tetragonal GaAl4N2P3 in I-4m2, under uniaxial strain of -0.5% in the [001] direction
functional: hybrid DFT (HSE06)
lattice parameter a: 3.584 Å
unit-cell edge length c: 24.42 Å
mass per unit volume: 3.162 g cm⁻³
mean nearest-neighbor separation: 2.119 Å
shortest N nearest-neighbour distance: 2.000 Å
longest N–neighbour distance in the first coordination sphere: 2.005 Å